First-principles data

[PBEsol+DMFT] AgRhF4 (Cmmm), Pd substituting for Rh, 12.5% Pd: largest lasting moment of a d shell in the paramagnet = 1.756 μB, largest instantaneous moment of a d shell = 1.822 μB
[PBEsol+DMFT] MgIrNiGa (F-43m), Ca substituting for Mg, 25% Ca: largest lasting moment of a d shell in the paramagnet = 0.092 μB, largest instantaneous moment of a d shell = 0.948 μB
[PBEsol+DMFT] Mn2Co3Al (Cmmm): largest lasting moment of a d shell in the paramagnet = 3.152 μB, largest instantaneous moment of a d shell = 3.397 μB
[PBEsol+DMFT] 2H-barium nickel trioxide, Mo substitutional on Ni (Mo_Ni), 1 of 6 replaced: largest lasting moment of a d shell in the paramagnet = 0.887 μB, largest instantaneous moment of a d shell = 1.324 μB
[PBEsol+DMFT] CoCu (R3m), Ni substituting for Co (site 1 of 4), 25% Ni: largest lasting moment of a d shell in the paramagnet = 1.051 μB, largest instantaneous moment of a d shell = 1.691 μB
[PBEsol+DMFT] BaSr2FeO5(010) surface (Immm), 11.7 Å thick layer: largest lasting moment of a d shell in the paramagnet = 4.473 μB, largest instantaneous moment of a d shell = 4.531 μB
[PBEsol+DMFT] Mg4Ta3MnN8 (R-3m), P substitutional on N (P_N) (next to 3 Mg and 3 Ta), 1 of 16 replaced: largest lasting moment of a d shell in the paramagnet = 4.643 μB, largest instantaneous moment of a d shell = 4.682 μB
[PBEsol+DMFT] Fe2Pd6Cu (Fmmm): largest lasting moment of a d shell in the paramagnet = 2.938 μB, largest instantaneous moment of a d shell = 3.055 μB
[PBEsol+DMFT] ZrNiGe (Pnma): largest lasting moment of a d shell in the paramagnet = 0.035 μB, largest instantaneous moment of a d shell = 1.014 μB, mass enhancement of the quasiparticles = 1.171
[PBEsol+DMFT] TaMoRh3Co3 (P-6m2), neutral H at an interstitial site (H_i), periodic cell with 24 atoms: largest lasting moment of a d shell in the paramagnet = 0.343 μB, largest instantaneous moment of a d shell = 1.786 μB
[PBEsol+DMFT] Pt2Ni5 (I4/mmm): largest lasting moment of a d shell in the paramagnet = 0.397 μB, largest instantaneous moment of a d shell = 1.054 μB, mass enhancement of the quasiparticles = 2.167
[PBEsol+DMFT] K2Li2RhO4 (C2/m), Na substitutional on Li (Na_Li), with 25% sodium: largest lasting moment of a d shell in the paramagnet = 0.767 μB, largest instantaneous moment of a d shell = 1.412 μB